Calculated properties

Crystal & Space group & System & Functional & Remark & Result \\
\hline
AlN & P63mc & wurtzite structure, in hydrostatic tension & r2SCAN meta-GGA & - & stored elastic energy at 0.8% mean normal strain 3.8 meV/atom; stored elastic energy at 2% mean normal strain 23.2 meV/atom; stored elastic energy at 4% mean normal strain 88.1 meV/atom; stored elastic energy at 6% mean normal strain 187.7 meV/atom; stored elastic energy at 8% mean normal strain 316.2 meV/atom; stored elastic energy at 10% mean normal strain 468.2 meV/atom \\
GaAs & F$\bar{4}$3m & ordered alloy formed by replacing 1 out of every 8 As atoms with C, neutral Ga$_{8}$As$_{7}$C supercell, space group F$\bar{4}$3m, uniaxial tension along [111], all other stress components relaxed & r2SCAN meta-GGA & - & deformation energy ΔE at 13.1% strain in tension 120.4 meV/atom; deformation energy ΔE at 13.8% strain in tension 129.8 meV/atom; deformation energy ΔE at 14.4% strain in tension 139.1 meV/atom; deformation energy ΔE at 15% strain in tension 148.5 meV/atom \\
In & I4/mmm & body-centred tetragonal structure, in tension along [001], other stresses relaxed & r2SCAN meta-GGA & in r2SCAN the structure is unstable, or nearly so, even before it's strained & deformation energy ΔE at 30% strain in tension 105.3 meV/atom; deformation energy ΔE at 32.5% strain in tension 120.9 meV/atom; deformation energy ΔE at 35% strain in tension 136.9 meV/atom; deformation energy ΔE at 37.5% strain in tension 153.0 meV/atom; deformation energy ΔE at 40% strain in tension 169.2 meV/atom; deformation energy ΔE at 42.5% strain in tension 185.4 meV/atom \\
LiTaO$_{3}$ & R3c & LiNbO$_{3}$-type phase, uniaxially strained normal to (0001), no Poisson relaxation & r2SCAN meta-GGA & - & deformation energy ΔE at 1.2% strain in tension 1.2 meV/atom; deformation energy ΔE at 3% strain in tension 7.9 meV/atom; deformation energy ΔE at 6% strain in tension 30.9 meV/atom; deformation energy ΔE at 9% strain in tension 66.6 meV/atom \\
SiC & P63mc & 4H polytype, in shear on (11-20) along [0001], other stresses relaxed & r2SCAN meta-GGA & past the first instability in r2SCAN & strain energy at 35% shear strain 597.9 meV/atom; strain energy at 36.5% shear strain 640.5 meV/atom; strain energy at 38.5% shear strain 697.7 meV/atom \\
Al & Fm$\bar{3}$m & biaxial tension, ε$_{xx}$ = ε$_{yy}$, σ$_{zz}$ = 0, z ⊥ (111) & r2SCAN meta-GGA & - & E$_{strain}$ at 12% biaxial strain 141.8 meV/atom; E$_{strain}$ at 13% biaxial strain 158.7 meV/atom; E$_{strain}$ at 14% biaxial strain 175.2 meV/atom \\
RuAl & Pm$\bar{3}$m & under uniaxial tension along [110], all other stress components relaxed & r2SCAN meta-GGA & run without spin, though a magnetic state lies lower at the highest stress & deformation energy ΔE at 1% strain in tension 1.2 meV/atom; deformation energy ΔE at 2.5% strain in tension 7.5 meV/atom; deformation energy ΔE at 5% strain in tension 28.8 meV/atom; deformation energy ΔE at 7.5% strain in tension 62.1 meV/atom; deformation energy ΔE at 10% strain in tension 105.6 meV/atom; deformation energy ΔE at 12.5% strain in tension 158.0 meV/atom \\
TiSi$_{2}$ & Fddd & structure type C54, axis convention c > a > b, tensile axis [110], other σ$_{ij}$ = 0 & r2SCAN meta-GGA & - & deformation energy ΔE at 1% strain in tension 1.3 meV/atom; deformation energy ΔE at 2.5% strain in tension 7.7 meV/atom; deformation energy ΔE at 5% strain in tension 29.0 meV/atom; deformation energy ΔE at 7.5% strain in tension 61.1 meV/atom; deformation energy ΔE at 10% strain in tension 101.2 meV/atom; deformation energy ΔE at 12.5% strain in tension 146.7 meV/atom \\
Si & Fd$\bar{3}$m & under uniaxial tension along [100], all other stress components relaxed & r2SCAN meta-GGA & - & deformation energy ΔE at 15% strain in tension 193.8 meV/atom; deformation energy ΔE at 17.5% strain in tension 261.5 meV/atom; deformation energy ΔE at 20% strain in tension 337.2 meV/atom; deformation energy ΔE at 22.5% strain in tension 419.1 meV/atom; deformation energy ΔE at 25% strain in tension 505.0 meV/atom; deformation energy ΔE at 27.5% strain in tension 592.8 meV/atom \\
SiO$_{2}$ & P3$_{1}$21 & α-quartz structure, uniaxial strain perpendicular to the (0001) plane, in-plane lattice parameters fixed & r2SCAN meta-GGA & past the peak, where the crystal may have given way & deformation energy ΔE at 43.5% strain in tension 1110.2 meV/atom \\
Mo & Im$\bar{3}$m & biaxial tension, ε$_{xx}$ = ε$_{yy}$, σ$_{zz}$ = 0, z ⊥ (100) & r2SCAN meta-GGA & - & E$_{strain}$ at 9% biaxial strain 341.4 meV/atom; E$_{strain}$ at 9.5% biaxial strain 371.1 meV/atom; E$_{strain}$ at 10% biaxial strain 398.3 meV/atom \\